First-principles data

Task: estimate the mBEEF result for NbTiC (P4/nmm).
Answer: formation energy per atom -0.5 eV/atom

Task: estimate the DFT-PBEsol result for SrInSiH (#156).
Answer: formation energy per atom -0.4 eV/atom

Q: What does hybrid DFT (HSE06) give for TaRuRhGa (F-43m)?
A: The formation energy per atom is -0.7 eV/atom.

Task: estimate the r²SCAN+rVV10 result for CaICl (C2/m).
Answer: formation energy per atom -2.4 eV/atom

Task: estimate the DFT-PBEsol result for ZrAlSe (P4/nmm).
Answer: formation energy per atom -0.9 eV/atom

Q: What does optB88-vdW give for InGa3AsSb3 (R3m) (remark: doubtful: it includes the strain energy of another functional's geometry)?
A: The formation energy per atom is -0.1 eV/atom.

Q: What does AM05 give for AlSnSe2 (#140)?
A: The formation energy per atom is -0.6 eV/atom.

Task: estimate the vdW-DF2 result for Sb3S2 (#139).
Answer: formation energy per atom 0.1 eV/atom